- Sn2SiGeO8 (P1), +1.6% biaxial strain in the (010) plane, other dimensions held: PBEsol energy relative to the unstrained cell 1.564 meV/atom, mean in-plane stress, positive in tension 0.863 GPa
- Pb₄SnSSe₄ (C2/m): optB88-vdW volume 30.0 Å³ per atom
- AgNiMn₂Sb₂ (R3m), lattice parameters set to Mn₂NiCuSb₂ values: RPBE density of states within about 0.2 eV of the Fermi level 0.368 states/eV per atom, spin polarisation near the Fermi level -3.47 %, largest spin moment on one atom 3.903 μB
- cubic K3Sb (Fm-3m), at 4 GPa: PBE calculated smallest direct gap 1.505 eV; vs observed: K3Sb (cubic, Fm-3m): band gap 1.4 eV (p-type photocathode)
- TaS2, sheet: WC+SOC density of states within about 0.2 eV of the Fermi level 0.513 states/eV per atom
- PtPdSi (F-43m), +3% biaxial strain in the (001) plane, other dimensions held: PBEsol (remark: doubtful) energy relative to the unstrained cell 31.35 meV/atom
- ScGe2SbS5, sheet, -2% uniaxial strain along a shortest lattice vector: PBE calculated band gap 0.89 eV
- Mg₃As₂ (Pn3̄m), +2.4% (001) biaxial strain, out-of-plane dimension fixed: r2SCAN mean distance to the nearest neighbour 2.712 Å, shortest distance from As to its first shell of neighbours 2.712 Å, longest distance from As to its first shell of neighbours 2.712 Å